[r2SCAN] AlGa2N3 (space group Imm2): shear sound speed (polycrystalline) = 4.767 km s⁻¹, θD from the mean sound velocity = 707.3 K
[PBEsol] ordered Cd0.25Hg0.25Zn0.5Te0.75Se0.25 (space group Cm): shear sound speed (polycrystalline) = 1.700 km s⁻¹, θD from the mean sound velocity = 183.7 K
[PBEsol] Mn3Si (space group P63/mmc) (remark: not the ground state): shear sound speed (polycrystalline) = 2.945 km s⁻¹, θD from the mean sound velocity = 444.4 K
[r2SCAN] ordered AlP0.6Sb0.4 (space group I-4m2): shear sound speed (polycrystalline) = 3.588 km s⁻¹, θD from the mean sound velocity = 412.9 K
[PET-OMAD-S (machine-learned potential)] Ni3RhSi8 (space group Pm-3m): shear sound speed (polycrystalline) = 3.285 km s⁻¹, θD from the mean sound velocity = 461.3 K
[PBEsol] CuHg2GaTe2S2 (space group P1): shear sound speed (polycrystalline) = 1.744 km s⁻¹, θD from the mean sound velocity = 197.8 K
[r2SCAN] ordered Ta0.5Nb2.5Fe (space group I4/mmm): shear sound speed (polycrystalline) = 2.424 km s⁻¹, θD from the mean sound velocity = 319.4 K
[EAM (force field)] CoCuNi2 (space group P2/m): shear sound speed (polycrystalline) = 2.911 km s⁻¹, θD from the mean sound velocity = 433.3 K
[MACE-MPA-0 (machine-learned potential)] V8CrW3 (space group C2/m): shear sound speed (polycrystalline) = 2.480 km s⁻¹, θD from the mean sound velocity = 344.6 K
[PBEsol] ordered Cs0.5Na0.5InBr2 (space group P2/m): shear sound speed (polycrystalline) = 1.237 km s⁻¹, θD from the mean sound velocity = 125.3 K
[PBEsol] Ga2AlP2As (space group P3m1): shear sound speed (polycrystalline) = 3.443 km s⁻¹, θD from the mean sound velocity = 412.5 K
[PBEsol] ordered Zn1.5Cd0.5As2O7 (space group P1): shear sound speed (polycrystalline) = 2.616 km s⁻¹, θD from the mean sound velocity = 379.5 K
[PET-MAD-S 1.6 (machine-learned potential)] NaCd2InSe3S (space group Cm): shear sound speed (polycrystalline) = 1.585 km s⁻¹, θD from the mean sound velocity = 174.0 K